First-principles data

compound; space group; method; cell volume per atom [Å³/atom]
Al7InGa2As4Sb6; Pm; DFT-r2SCAN; 27
ZrNiGe2; Pmn21; DFT (LDA); 16
YScAlInN4; Pmm2; DFT-PBEsol; 12
ZrSiC2; Pmc21; DFT-PBE; 13